| Compound | Symmetry | Case | Functional | Remark | Result |
|---|---|---|---|---|---|
| Ba-Mg-Ag compound Ba3MgAg2 | P4/mmm, No. 123 | (110)-oriented surface, film thickness 5.7 Å | HISS | doubtful: it includes the strain energy of another functional's geometry | γ_surf 0.34 J/m2 |
| PdGeBi | C2/m, No. 12 | - | r²SCAN | - | mean atomic volume 22.4 A^3/atom |
| calcium niobium oxide (CaNb3O6) | Immm, No. 71 | - | mBEEF | - | density of states within about 0.4 eV of the Fermi energy 0.311 states/eV per atom |
| iron iridium silicide (Fe3IrSi4) | R3, No. 146 | neutral iron antisite on the iridium site, supercell of 32 atoms | optB88-vdW | - | density of states within about 0.4 eV of the Fermi energy 0.755 states/eV per atom; spin polarisation of the electronic states near the Fermi level 5.71 %; total spin magnetic moment of the cell 3.866 μB; largest local spin magnetic moment μ_spin 0.364 μB |